Calculated properties

formula & case & method & remark & r(Rh-H) [Å] & minimum Rh–Rh bond length [Å] & largest bonded Rh–Rh distance [Å] \\
\hline
bare Rh(111) slab & surface Rh atom (bonded to H and 9 Rh; level with the adsorbate-free surface's top heavy atom; one of 4 alike) beside reacted Si2H6 (split into H2Si2 (on Rh) and 4 × H (on Rh)), adsorbed at an areal density of 1.01/nm² & r2SCAN+rVV10 & other products may be lower & 1.88 & 2.62 & 2.73 \\